Computed values

formula & system & functional & remark & result \\
\hline
methylated amorphous SiO2 (a model of SiOCH), with 2.8 Si-CH3 and 1.4 OH per nm², carrying the product of O-H* + Mo(C6H6)2 → O-Mo(C6H6)(C6H6·H)* & H2 adsorbed, 1.45 nm² cell & ωB97M-V//r2SCAN+rVV10 & not checked against measurements; one patch of a glass that a learned potential made; the slab may have a lower form & molecular adsorption energy (negative if bound) -0.08 eV \\
bare tungsten(110) & reaction C3H7O* + H2O → iPrOH + OH* at a full inhibitor layer of isopropanol (bound by iPrOH → C3H7O* + ½ H2; 4.0 per nm²), 1.48 nm² cell & r2SCAN+rVV10 & this method missed its lab check on layers' densities and losses; the top comes before the co-reactant splits & transition-state energy (relative to the separated reactants) -0.28 eV \\